Calculated properties

F_O defect in a-In-Ga-Zn-O with a cation ratio of In:Ga:Zn = 1:4:1, charge -1, as a fluoride ion, with two electrons trapped near it, with F bonded to Ga at 2.09 Å, Zn at 2.15 Å, Zn at 2.27 Å
functional: r²SCAN
remark: a learned potential made the glass; the ion has left its site, so it's more like an interstitial near a neutral vacancy
highest harmonic wavenumber of the defect's atoms, with the host held: 343 cm-1
Bader charge of that F: -0.82 e

F on O's site in amorphous In-Ga-Zn oxide (In:Ga:Zn = 3:1:2), charge -1, as a fluoride ion, with two electrons trapped near it, with F bonded to Ga at 1.98 Å, Zn at 2.19 Å, In at 2.42 Å
functional: r²SCAN
remark: a learned potential made the glass; in a larger cell the conduction band may take its electrons
highest harmonic wavenumber of the defect's atoms, with the host held: 347 cm-1
Bader charge of that F: -0.82 e